Calculated properties

[r2SCAN+rVV10] hexagonal MoTe2, interstitial chromium (Cr_i): shortest Cr–Mo separation, defect charge +1 = 2.37 Å, shortest Cr–Mo separation, defect charge -1 = 2.40 Å
[rev-vdW-DF2] solid Zn(C11H22N2OPS)2 (C11H22N2OPS has SMILES CC(C)P([S-])(=NC(=O)N1CCCC1)C(C)C), molecular crystal, space group P-1, 2 formula units per primitive cell (remark: this method missed its lab check on differences between like compounds; melting and decomposition are ignored; this method overstates metal-organics' vapor pressures, on average over tenfold; a very soft mode may overstate the entropy and pressure; this functional's sublimation energies depend on the pseudopotentials): log₁₀(P_sat/Pa) at 225 °C = 0.6, log₁₀(P_sat/Pa) at 275 °C = 2.5, log₁₀(P_sat/Pa) at 325 °C = 4.1
[transition-state theory on HSE06-D3(BJ)//r2SCAN+rVV10 with a CCSD(T) cluster correction] (101) surface of α-cristobalite SiO2 with 4.9 Q³ silanols per nm², reaction O-SiMe2(OMe)* + H2O → O-SiMe2(OH)* + MeOH (co-reactant's ligand exchange; following O-H* + SiMe2(OMe)2 → O-SiMe2(OMe)* + MeOH; the grafted Si is bonded to one O of the surface), slab area 1.63 nm² per cell (remark: r2SCAN+rVV10 missed its lab check on barriers; a higher saddle may lie on the way): log10 of the first-order rate constant in s⁻¹ for barrier crossing from the adsorbed state at 300 °C = -0.9, log10 of the first-order rate constant in s⁻¹ for barrier crossing from the adsorbed state at 400 °C = 0.9
[HSE06 ΔSCF on r2SCAN+rVV10 geometries] (001)-oriented anatase TiO2 after surface hydroxylation (4.7 × 10¹⁴ terminal OH groups/cm²), Ti atom (in Br2Ti; bonded to 2 Br, and to 2 O of the surface) of the adsorbed product of the step O-H* + O-TiBr3* → (O)2TiBr2* + HBr (earlier: TiBr4 binds at O-H and loses Br as HBr), surface concentration Γ = 0.78 nm⁻² (remark: its lab check passed, but had no case like this; the real surface's full reconstruction is left out; its calibration, in a metal, may not carry over; the product may have lower forms; less sure for a transition metal in a compound): BE(Ti 2p3/2) relative to E_vac of the surface prior to adsorption (single-line experimental calibration) = 462.98 eV
[HSE06 on r2SCAN+rVV10 geometries] monoclinic (P21/c) Hf0.5Zr0.5O2 with Y on 3.12% of the cation sites and P on 3.12% of the cation sites, stress-free, one quasi-random Hf15Zr15YPO64 cell (remark: not checked against measurements): calculated E_gap (counting any defect levels) = 5.38 eV
[r2SCAN] cubic Ir in Fm-3m, no. 225, (111) cleavage with B occupying interstitial sites on the fracture plane, 1 B per 4 primitive in-plane unit cells (planar density 3.91 × 10¹⁴ cm⁻²), electrically neutral cell, fracture plane between layers initially 2.22 Å apart: cleavage stress σ at an opening of 0.25 Å (unrelaxed) = 30.4 GPa, cleavage stress σ at an opening of 0.45 Å (unrelaxed) = 35.8 GPa, cleavage stress σ at an opening of 0.65 Å (unrelaxed) = 33.7 GPa, cleavage stress σ at an opening of 0.9 Å (unrelaxed) = 27.1 GPa, cleavage stress σ at an opening of 1.4 Å (unrelaxed) = 13.9 GPa, cleavage stress σ at an opening of 2.2 Å (unrelaxed) = 3.98 GPa
[HSE06 on r2SCAN geometries] amorphous 2:3:1 indium-gallium-zinc oxide, Ga atom (with a share of the trapped electrons; neighbours O at 1.88, 1.91 and 1.95 Å; nearest metal In at 2.65 Å; 1.81 Å from the defect) at an O vacancy (charge 0; the missing O was bonded to 1 In and 2 Ga; nearest metals In at 1.3 Å, Ga at 1.8 Å, Ga at 2.4 Å, In at 3.3 Å and Zn at 3.5 Å) (remark: such values missed their lab check; a learned potential made the glass): C_Q(⁷¹Ga) = -20.5 MHz, quadrupole asymmetry parameter η = 0.26
[r2SCAN with half a core hole] low-density amorphous InGaZnO4 (5.24 g/cm³), O atom (neighbours Ga at 1.84 Å (which has 4 O), In at 2.08 Å (5 O), In at 2.18 Å (5 O)), defect-free quenched configuration #6, spectral broadening 1 eV, measured ZnO peak used as the energy calibration standard (remark: not checked against measurements; a learned potential made the glass): σ_peak (O K-edge absorption, 1st of 2 peaks) = 0.93 Mb, O K-edge absorption cross section at the 2nd of 2 peaks = 1.25 Mb
[HISS] an Al vacancy near the interface of Al2O3 on Al0.25Ga0.75N(0001), 0.8 Å into the Al0.25Ga0.75N from interface 1, the Ga face, (0001), of Al0.25Ga0.75N against Al2O3, at a site bonded to 3 N + 1 O (remark: one site in one model; a metastable level in HSE06; a broken-symmetry spin state; the same calculation in HSE06 missed its lab check): (0/-1) charge transition level above the VBM of Al0.25Ga0.75N = 1.67 eV
[transition-state theory with Eckart tunneling on PBE0-D3(BJ)//ωB97X-D3(BJ)] gas-phase proton-transfer reaction Ti(CH3)Cl3 + HCOOH → Ti(HCOO)Cl3 + CH4 (remark: the same calculation in ωB97M-V missed its lab check on rates): log₁₀ of the rate coefficient in cm³ molecule⁻¹ s⁻¹ at 100 °C in the high-pressure limit = -17.9, log₁₀ of the rate coefficient in cm³ molecule⁻¹ s⁻¹ at 200 °C in the high-pressure limit = -17.4, log₁₀ of the rate coefficient in cm³ molecule⁻¹ s⁻¹ at 300 °C in the high-pressure limit = -17.0, log₁₀ of the rate coefficient in cm³ molecule⁻¹ s⁻¹ at 400 °C in the high-pressure limit = -16.7
[r2SCAN+rVV10] Si0.5Ge0.5(100)-(2×1) with its dimer atoms each bearing one H, etch step H(g) → H (on its neighbour Si), with the surface's Ge-Si parted (the first reaction of H• near the Ge-Si back bond of (*Si)2(*SiH)GeH), near the site: one Si atom starts bonded to Si at 2.35, Ge at 2.38, Ge at 2.40, Ge at 2.41 Å, 1.22 nm² cell (remark: one random arrangement of the alloy): d_Si-H (new bond, product) = 1.51 Å
[r2SCAN on r2SCAN+rVV10 geometries] pristine monoclinic ZrO2(-111), surface O atom (bonded to 2 Zr, and to Zr of the adsorbate; 0.1 Å above the adsorbate-free surface's top heavy atom) beside intact adsorbed Zr(NEtMe)4, surface concentration Γ = 0.75 nm⁻²: Bader atomic charge q(O) in the electronic ground state = -1.31 e, Bader charge on O in the core-hole state, including the charge of the hole = -0.81 e
[ωB97M-V//ωB97X-D3(BJ)] gas-phase reaction Hf(CH3O)(MeCp)2(CH3) + cyclo[CH2SiH2CH2SiH2] → Hf(CH2SiH2CH2SiH2OCH3)(MeCp)2(CH3), second reactant: a molecular model of a carbosilane ring of two Si; surface modeled: a low-k organosilicate (remark: not checked against measurements): 298 K reaction enthalpy = -49.7 kJ mol⁻¹, Gibbs free energy of the products relative to the reactants at 100 °C and 1 bar = 20.7 kJ mol⁻¹, Gibbs free energy of the products relative to the reactants at 200 °C and 1 bar = 40.3 kJ mol⁻¹, Gibbs free energy of the products relative to the reactants at 300 °C and 1 bar = 59.9 kJ mol⁻¹, Gibbs free energy of the products relative to the reactants at 400 °C and 1 bar = 79.5 kJ mol⁻¹
[r2SCAN+rVV10] monoclinic BiSbTe3 in P2/m, no. 10, substitutional cobalt on the antimony site (Co_Sb), atomically ordered alloy (remark: this charge state isn't settled): QTAIM charge of the Co atom with the defect in the 0 charge state = 0.36 e, QTAIM charge of the Co atom with the defect in the -1 charge state = 0.63 e
[r2SCAN+rVV10] hydroxylated rutile SnO2(110) slab, 4.7 terminal OH and 4.7 μ-OH per nm², Si atom (in SiH3; bonded to 3 H, and to O of the surface) of the adsorbed product of the step O-H* + SiH3(NiPr2) → O-SiH3* + HNiPr2, surface concentration Γ = 0.78 nm⁻² (remark: the product may have lower forms): d_min(Si–H) = 1.48 Å, Si-H bond length (max) = 1.50 Å, d(Si–O_surf) = 1.64 Å, vertical offset Δz from the highest non-H atom of the pre-adsorption surface = 1.4 Å
[r2SCAN+rVV10] (Sr, Nb) co-doped monoclinic ZrO2 (P21/c) with 6.25% Sr and 12.5% Nb on the cation sites, stress-free, Zr26Nb4Sr2O64 SQS supercell, one configuration (remark: not checked against measurements): energy difference from the polar Pca2_1 phase, E − E(Pca2_1) = -43.6 meV per formula unit
[r2SCAN+rVV10] a 6-atom Re cluster on bare WC(0001), ending in W, lowest flat-lying form: minimum Re-Re interatomic distance in the cluster = 2.45 Å, d_min to surface W = 2.47 Å, net Bader charge of the cluster = -2.12 e, net Hirshfeld spin moment of the cluster = 0.0 Bohr magnetons, cluster–substrate binding energy excluding the relaxation of the detached cluster (positive = bound) = 24.19 eV
[RPBE//rev-vdW-DF2] HCO(ads) on PF3-precovered Ru(0001) with a PF3 areal density of 2.9 × 10^14 cm⁻², cell cross-section 1.02 nm^2 (remark: the same calculation in rev-vdW-DF2 missed its lab check on clean surfaces): ΔE_form with CH4, H2O and H2 gases as the energy reference = 1.97 eV
[r2SCAN with a full core hole] a-InZnO (In:Zn = 1:2), O atom (neighbours Zn at 1.97 Å (which has 4 O), In at 2.06 Å (4 O), Zn at 2.13 Å (4 O), In at 2.28 Å (6 O)), defect-free quenched configuration #5, spectral broadening 1 eV, measured ZnO peak used as the energy calibration standard (remark: not checked against measurements; a learned potential made the glass): σ_peak (O K-edge absorption, 1st of 3 peaks) = 0.88 Mb, O K-edge absorption cross section at the 2nd of 3 peaks = 0.81 Mb, σ_peak (O K-edge XAS, peak 3 of 3) = 0.53 Mb
[rev-vdW-DF2] reaction Al(CH3)3* → Al(CH3)2* + CH3* on Al-terminated γ-TiAl(110) precovered with 8.8 Cl per nm², cell cross-section 1.37 nm^2 (remark: this method missed its lab check on clean surfaces' barriers; the surface itself rearranges; the layer rearranges into a lower form than its reference; the layer has a lower arrangement that the search missed; counts from the reactant's rearranged layer; the search may have missed a lower arrangement of the layer; may include a further rebuilding of the surface; the layer is metastable): reverse activation barrier from the separately adsorbed products = 1.05 eV
[DD-r2SCAN] hexagonal La2O3 in P-3m1, Si on La's site, net spin 1 μB at charge 0 and 0 μB at charge -1, in a metastable form at charge 0 (remark: one charge is never the lowest (negative U)): generalized coordinate change ΔQ, charge states 0/-1 = 2.95 amu^½ Å, largest shift in atomic position between the relaxed 0 and -1 charge states = 0.29 Å
[ωB97M-V/C-PCM//B3LYP-D4] the aqueous oxidation of the Si-P bond of SiH2(OH)-PH2 (a cluster model of phosphorus-doped silicon) by H2O2 with HCl, 3 further explicit waters, etchant at 1 mol/L, its parts already together, multistep oxidation (remark: this method missed its lab check; the change with temperature is unreliable): log10 of the Eyring rate constant per bond (s⁻¹) at 80 °C and 1 M preassociated etchant = -3.1
[HSE06 on r2SCAN geometries] amorphous 2:1:2 indium-gallium-zinc oxide, In atom (bonded to 5 O at 2.09 to 2.23 Å), quenched sample no. 6, free of defects (remark: such values missed their lab check, which had only other elements; a learned potential made the glass): quadrupole coupling constant C_Q of ¹¹⁵In = 83 MHz
[RPBE//rev-vdW-DF2] Si2H6* → 2 SiH3* on Si-precovered Mo(321) (5.4 Si/nm²), cell cross-section 1.11 nm^2 (remark: not checked against measurements; an adsorbate has partly split; it may split as it lands; an adsorbed state may be short-lived): reaction energy relative to isolated adsorbed species, without coadsorbate interactions = -0.88 eV
[r2SCAN on HSE06 geometries] m-HfO2, niobium-scandium pair (Nb_Hf–Sc_Hf), charge -1, spin 1/2, about C1 symmetry, nucleus: Hf with 7 O at 2.02 to 2.26 Å, 3.39 Å from the atom with the most spin (remark: hardly checked against measurements for such a metal; the isotropic part lacks core polarization): A_iso(¹⁷⁷Hf) = 25.3 MHz, ¹⁷⁷Hf anisotropic hyperfine parameter b (A∥ = a + 2b) = 0.41 MHz
[r2SCAN+rVV10 on r2SCAN geometries] an extra Au atom in amorphous Si3N4, Fermi level at mid-gap (remark: not checked against measurements; a learned potential made the glass; no lower charge was tried; the guest binds to a flaw of the glass in some cells): lowest-energy charge state = -1 e
[r2SCAN] Si dangling bond (backed by one Ge, one O and one Si) near the interface of HfO2/SiO2 on Si0.5Ge0.5(001) strained to Si, 0.4 Å into the Si0.5Ge0.5 from interface 4, the lower (001) face of Si0.5Ge0.5 against SiO2, total charge 0, reaction: Si• + HF → Si-F + H (remark: one path at one site in one model; not checked against measurements): reaction energy from isolated reactants to isolated products = -0.35 eV
[HSE06] amorphous indium gallium oxide (In:Ga = 1:2 in atomic ratio) with interstitial hydrogen, simulation cell of 180 atoms, sample ID 6, Fermi level at the conduction band bottom, energies vs. ½H2 (remark: a learned potential made the glass; the activation energy is too high, to judge by measurements): E_f + Em (lowest formation energy, long-range migration barrier), q = +1 = 0.44 eV
[r2SCAN+rVV10] Ta(110) + 0.8 Cl nm⁻² (terrace), etch step *TaO + *Cl → TaOCl(g) (the Ta is an adatom, and takes Cl from the terrace), 1.23 nm^2 surface supercell (remark: the open-shell product is less sure): ZPE correction to the reaction energy with products fully separated = -0.03 eV
[rev-vdW-DF2//r2SCAN+rVV10] RuCp2 adsorbed on bare rutile GeO2(110), coverage 0.93 × 10¹⁴ cm⁻², molecular state (remark: not checked against measurements; depends on the slab's thickness): adsorption energy (negative if bound) = -0.88 eV
[r2SCAN with HSE06 band edges] rhombohedral Pb2ZrTiO6 in R3m, no. 160, interstitial platinum (Pt_i), using elemental reference phases for the atomic chemical potentials (remark: a lower state may be missing; not checked against measurements): defect formation energy E^f for a mid-gap Fermi level = 2.64 eV, most stable charge state with the Fermi level at midgap = 2 e
[r2SCAN] interstitial Ni in amorphous GeSe, defect charge +3, energetically preferred site of each cell, arithmetic mean over cells (remark: this method missed its lab check; a learned potential made the glass; charge or spin leaves the guest in some cells): nearest-neighbor distance of Ni = 2.30 Å